{"formula": "RbGeH3", "sg": "R3m, #160", "xc": "DFT-HSE06", "formation energy [eV/atom]": -0.11}
{"formula": "TaAl intermetallic", "sg": "P-6m2, #187", "xc": "DFT-PBEsol", "formation energy [eV/atom]": -0.18, "experiment": "TaAl (phase not stated): formation enthalpy = -19.2 kcal/mol, or -0.416 eV/atom (298 K)"}
{"formula": "Sc2InY3N6 (scandium indium yttrium nitride)", "sg": "P-3m1, #164", "xc": "PET-OMAD-S+D3(BJ) (machine-learned potential)", "formation energy [eV/atom]": -1.71}
{"formula": "Ga4SnSb2Se", "sg": "I-42m, #121", "xc": "DFT (LDA)", "formation energy [eV/atom]": -0.18}
{"formula": "NaKTa2S4 (sodium potassium tantalum sulfide)", "sg": "P-3m1, #164", "xc": "WC", "remark": "doubtful: it includes the strain energy of another functional's geometry", "formation energy [eV/atom]": -1.25}
{"formula": "RhSn2", "sg": "Fm-3m", "xc": "WC", "formation energy [eV/atom]": -0.45}
{"formula": "BaHOI", "sg": "P63mc, #186", "xc": "DFT-r2SCAN", "formation energy [eV/atom]": -2.09}
{"formula": "In2Al2PAs3", "sg": "P3m1, #156", "xc": "DFT-HSE06", "formation energy [eV/atom]": -0.47}
{"formula": "CsRbIn2I4", "sg": "C2", "xc": "DFT (LDA)", "formation energy [eV/atom]": -1.24}
{"formula": "FeAl2", "sg": "Fddd", "xc": "DFT-PBEsol", "formation energy [eV/atom]": -0.35, "experiment": "FeAl2 (P-1): formation enthalpy = -18.9 kcal/mol (298 K)"}
{"formula": "TiNbSnC (titanium niobium tin carbide)", "sg": "P-3m1, #164", "xc": "DFT (LDA)", "formation energy [eV/atom]": -0.69}
{"formula": "LaCuSi (lanthanum copper silicide)", "sg": "I-4m2, #119", "xc": "DFT-r2SCAN", "formation energy [eV/atom]": -0.61}
{"formula": "TiSn2S5Se", "sg": "P3m1", "xc": "r2SCAN+D3(BJ)", "formation energy [eV/atom]": -0.87}
{"formula": "LaNi2PC", "sg": "Cmcm", "xc": "vdW-DF2", "formation energy [eV/atom]": -0.42}
{"formula": "B3PAsSb", "sg": "Cm, #8", "xc": "r2SCAN+rVV10", "remark": "doubtful: it includes the strain energy of another functional's geometry", "formation energy [eV/atom]": -0.03}
{"formula": "LaZnGa intermetallic", "sg": "Ima2, #46", "xc": "DFT-PBEsol", "formation energy [eV/atom]": -0.54}
{"formula": "Mg2Sc3AlO8", "sg": "R-3m", "xc": "DFT (LDA)", "remark": "doubtful: it includes the strain energy of another functional's geometry", "formation energy [eV/atom]": -3.57}
{"formula": "In2GaN3", "sg": "P3m1", "xc": "r2SCAN+SOC", "formation energy [eV/atom]": -0.20}
{"formula": "Nb2MoZn", "sg": "P4/mmm", "xc": "MACE-MPA-0 (machine-learned potential)", "formation energy [eV/atom]": -0.07}
{"formula": "AlSiCN", "sg": "P3m1, #156", "xc": "DFT-r2SCAN", "formation energy [eV/atom]": -0.99}
{"formula": "Ti3Ru2Au", "sg": "P4/mmm", "xc": "RPA@r2SCAN", "formation energy [eV/atom]": -0.58}
{"formula": "TeAsI", "sg": "P3m1, #156", "xc": "DFT (LDA)", "formation energy [eV/atom]": -0.33}
{"formula": "InCu2SiS4", "sg": "I-42m, #121", "xc": "r2SCAN+D3(BJ)", "formation energy [eV/atom]": -0.56}
{"formula": "SrAgSi3", "sg": "I4mm", "xc": "optB88-vdW", "remark": "doubtful: it includes the strain energy of another functional's geometry", "formation energy [eV/atom]": -0.18}
{"formula": "LiRhSe2", "sg": "R-3m", "xc": "MS0", "formation energy [eV/atom]": -0.77}
{"formula": "ordered Si0.5Ge0.5", "sg": "P-6m2, #187", "xc": "RPA@r2SCAN", "formation energy [eV/atom]": 0.02}
{"formula": "Hg2Be3S2Te3", "sg": "Imm2, #44", "xc": "BEEF-vdW", "formation energy [eV/atom]": -0.27}
{"formula": "SiP", "sg": "R3m", "xc": "HSE06+D3(BJ)", "remark": "doubtful: it includes the strain energy of another functional's geometry", "formation energy [eV/atom]": -0.15, "experiment": "SiP (Cmc21): formation enthalpy = -15 kcal/mol, or -0.325 eV/atom"}
{"formula": "ordered Sn0.5Ge0.5", "sg": "P4/nmm, #129", "xc": "BLYP", "formation energy [eV/atom]": 0.38}
{"formula": "Cu2ZrAs2 (copper zirconium arsenide)", "sg": "P-3m1, #164", "xc": "PET-OMAD-S (machine-learned potential)", "formation energy [eV/atom]": -0.48}
{"formula": "Rb2TeBr4I2", "sg": "C2/m, #12", "xc": "SCAN", "remark": "doubtful: it includes the strain energy of another functional's geometry", "formation energy [eV/atom]": -1.23}
{"formula": "RbLiCdS2 (rubidium lithium cadmium sulfide)", "sg": "P3m1, #156", "xc": "PET-MAD-S 1.6 (machine-learned potential)", "formation energy [eV/atom]": -1.25}